Computed values

## Ti2Ni (I4/mmm), +2.4% biaxial strain in the (001) plane, other dimensions held
HSE06 results
calculated energy gap: 0.00 eV

## Sr₂PdAuN (No. 123)
r2SCAN results
formation energy from the elements: -0.47 eV atom⁻¹